crystal & symmetry & system & method & remark & result \\
\hline
zircon-type hafnium silicate & - & Co on the Hf site, net spin 4 μB at charge -1 and 3 μB at charge -2 & HSE06 & a real capture probably passes through an excited state; from an extrapolated curve; such barriers missed their lab check, and real ones can be far lower & classical capture barrier from the configuration-coordinate curves (hole capture at charge -2) 0.77 eV \\
bixbyite In2O3 & Ia-3 & Ag on In's site, on the In site with 6 O neighbours at a mean 2.18 Å, net spin 1 μB at charge +1 and 0 μB at charge 0, in a metastable form at charge 0 & r2SCAN & a lower electronic state was found; from an extrapolated curve; such barriers missed their lab check, and real ones can be far lower & classical capture barrier from the configuration-coordinate curves (electron capture at charge +1) 0.01 eV \\
HZO & Pc, #7 & native O interstitial, net spin 1 μB at charge -1 and 0 μB at charge -2 & HSE06 & one charge is never the lowest (negative U); the host also self-traps holes; from an extrapolated curve; such barriers missed their lab check, and real ones can be far lower & classical capture barrier from the configuration-coordinate curves (hole capture at charge -2) 0.02 eV \\
w-aluminum nitride & - & Tc on the Al site, net spin 0 μB at charge 0 and 1 μB at charge -1, in a metastable form at charge -1 & DD-r²SCAN & a lower electronic state was found; from an extrapolated curve; such barriers missed their lab check, and real ones can be far lower & classical capture barrier from the configuration-coordinate curves (electron capture at charge 0) 0.43 eV \\
wurtzite gallium nitride & P6$_{3}$mc, #186 & complex formed by S on the N site and the H interstitial, net spin 1 μB at charge +1 and 0 μB at charge 0, in a metastable form at charge +1 & DD-r²SCAN & one charge is never the lowest (negative U); the pair isn't bound at some charges; from an extrapolated curve; such barriers missed their lab check, and real ones can be far lower & classical capture barrier from the configuration-coordinate curves (electron capture at charge +1) 0.21 eV \\
4H-SiC & P63mc & Be on Si's site next to Mg on Si's site, on the quasi-cubic site of Si and the quasi-cubic site of Si, net spin 0 μB at charge -2 and 1 μB at charge -3, in a metastable form at charge -3 & HISS & the spin is unsure; a lower electronic state was found; the pair isn't bound at some charges; such barriers missed their lab check, and real ones can be far lower & classical capture barrier from the configuration-coordinate curves (electron capture at charge -2) 0.12 eV; Marcus capture barrier (electron capture at charge -2) 0.53 eV \\
anatase titanium dioxide & I4$_{1}$/amd, #141 & Cu on the Ti site, net spin 3 μB at charge 0 and 2 μB at charge -1 & HSE06 & the same atoms are lower as another defect; the host also self-traps holes; from an extrapolated curve; such barriers missed their lab check, and real ones can be far lower & classical capture barrier from the configuration-coordinate curves (hole capture at charge -1) 0.02 eV; Marcus capture barrier (hole capture at charge -1) 0.02 eV \\
zinc-blende gallium arsenide & F-43m, #216 & Nb on the Ga site, net spin 1 μB at charge +1 and 2 μB at charge 0 & HSE06 & such barriers missed their lab check, and real ones can be far lower & classical capture barrier from the configuration-coordinate curves (electron capture at charge +1) 2.24 eV; Marcus capture barrier (electron capture at charge +1) 2.27 eV; classical capture barrier from the configuration-coordinate curves (hole capture at charge 0) 0.06 eV; Marcus capture barrier (hole capture at charge 0) 0.06 eV \\
diamond-cubic germanium & - & complex formed by substitutional C and substitutional C, net spin 0 μB at charge 0 and 1 μB at charge -1 & HSE06 & a lower electronic state was found; the pair isn't bound at some charges; one vibration describes it poorly; such barriers missed their lab check, and real ones can be far lower & classical capture barrier from the configuration-coordinate curves (hole capture at charge -1) 0.11 eV \\
m-hafnium oxide & - & complex formed by Ba on the Hf site and F on the O site, on the O site with 3 Hf neighbours at a mean 2.08 Å, net spin 1 μB at charge 0 and 0 μB at charge -1 & r2SCAN & one charge is never the lowest (negative U); such barriers missed their lab check, and real ones can be far lower & classical capture barrier from the configuration-coordinate curves (electron capture at charge 0) 0.93 eV \\
A-lanthanum oxide & - & Cu on the La site, net spin 1 μB at charge -1 and 0 μB at charge -2 & HSE06 & it has rearranged away from the named sites; one vibration describes it poorly; the host also self-traps holes; such barriers missed their lab check, and real ones can be far lower & classical capture barrier from the configuration-coordinate curves (hole capture at charge -2) 0.36 eV; Marcus capture barrier (hole capture at charge -2) 0.05 eV \\
beta-Ga2O3 & C2/m & Li on Ga's site next to a vacancy of O, on the Ga site with 4 O neighbours at a mean 1.84 Å and the O site with 3 Ga neighbours at a mean 1.91 Å, net spin 1 μB at charge +1 and 0 μB at charge 0 & HISS & such barriers missed their lab check, and real ones can be far lower & classical capture barrier from the configuration-coordinate curves (electron capture at charge +1) 0.82 eV; Marcus capture barrier (electron capture at charge +1) 0.96 eV \\